Computed values

With r²SCAN, we obtain for CuLa2 (Pnma) a volumetric mass density of 6.66 g cm⁻³, an energy relative to competing phases of -7 meV per atom, a cohesive energy of the solid of 4.03 eV atom⁻¹ and a density of states at the Fermi energy of 0.79 per eV per atom. Calculations on Cd2Pd2Sr (P4/nmm) with r²SCAN yield a heat of formation of -0.50 eV atom⁻¹. Calculations on triclinic Ca5As3O12F apatite with HSE06 yield a calculated bandgap energy of 6.23 eV. With r²SCAN, we obtain for Pd2ZrLu (Fm-3m) a heat of formation of -0.74 eV atom⁻¹. With r2SCAN+rVV10, we obtain for Hf2In3CCl2 (P-3m1) a plasma frequency anisotropy (ωp,max − ωp,min) of 5.73 eV. With PBEsol, Reuss's bound at 300 K, we obtain for ZnCu (Pnma) a BR (300 K, PBEsol) of 125 GPa. In experiments on ZnCu (phase not stated), the bulk modulus is 116.2 GPa (293 K, cubic, from single-crystal elastic constants). With GGA-PBEsol, we obtain for BeRu (Pm-3m) a volumetric mass density of 8.71 g cm⁻³ and a density of states at the Fermi energy of 0.91 per eV per atom. Calculations on Na2PSe3 (C2/m) (temperature: 300) with Boltzmann equation in PET-MAD, on a structure that the potential relaxed and DFT didn't yield a coherence fraction κC/κL at room temperature (MLIP, BTE) of 17 %, a four-phonon scattering fraction for heat-carrying phonons at room temperature (BTE, MLIP) of 14 % and a mean free path above which phonons carry half of the heat at room temperature (Boltzmann transport, machine-learned potential) of 8.0 nm. Calculations on chalcopyrite ZnSiAs2 (I-42d) with r2SCAN+rVV10 yield a volumetric mass density of 4.75 g cm⁻³, an energy relative to competing phases of -111 meV per atom and a cohesive energy of the solid of 3.42 eV atom⁻¹. As measured, it has a density of 4.69 g/cm³ (298 K, pycnometry). Calculations on ZrCl2 (P63/mmc) (temperature: 300) with Boltzmann equation in PET-MAD (on a structure that the potential relaxed and DFT didn't) yield a mean free path above which phonons carry half of the heat at room temperature (Boltzmann transport, machine-learned potential) of 69.7 nm. Calculations on SnPd5CsS2 (P4/mmm) with r2SCAN+rVV10 yield an atomic volume of 19.4 Å3/atom. Calculations on PdRbH2 (P4/mmm) with r2SCAN+rVV10, from the optical spectrum yield an intraband plasma frequency of 4.89 eV.